Within r2SCAN+D4, antimony sulfide iodide (Pmmn, orthorhombic) is found to have a calculated minimum direct band gap of 0.93 eV. In the lab, SbSI (phase not stated) shows a smallest direct gap of 2.03 eV (thermoabsorption).